[RPBE ΔSCF on r²SCAN+rVV10 geometries] H/Ru(0001) (1 ML, fcc hollow), Si atom (in a molecule with no bond to the surface; bonded to N and 3 C) of intact adsorbed SiMe3(NMe2), surface concentration Γ = 0.99 nm⁻² (remark: not checked against measurements; the hole is probably overscreened in this small cell): core-level Si 2p3/2 binding-energy shift (relative to Si bonded to N and 3 C in gaseous SiMe3(NMe2), after adding the adsorbate-free surface's work function) = -0.73 eV